{"formula": "KNa2NiO2", "sg": "I4/mmm, #139", "xc": "PBEsol+SOC", "largest spin moment on one atom [μB]": 0.729, "largest orbital moment on one atom, in size [μB]": 0.219}
{"formula": "Mg3Zn2", "sg": "Immm", "case": "(100) surface, 4.4 Å film", "xc": "PBEsol", "work function [eV]": 3.79}
{"formula": "Sc2ZrZn", "sg": "P4/mmm", "xc": "PBEsol", "formation energy [eV/atom]": -0.20}
{"formula": "CaLaN4", "sg": "C2", "xc": "HSE06", "density of states within about 0.4 eV of the Fermi level [states/eV per atom]": 0.365}
{"formula": "Sc2SbTe", "sg": "R3m", "xc": "r2SCAN", "volume [Å³/atom]": 25.9}
{"formula": "lithium hexahydridoplatinate(IV)", "sg": "Fm-3m, #225", "xc": "HISS", "theoretical widest gap near the Fermi level [eV]": 4.433, "theoretical gap between filled and empty levels [eV]": 4.433}
{"formula": "La4N2SSe2", "sg": "C2/m", "xc": "HSE06", "theoretical smallest direct gap [eV]": 1.651}
{"formula": "NbFeGe", "sg": "Pnma, #62", "xc": "PET-OMat-S (machine-learned potential)", "volume [Å³/atom]": 14.4}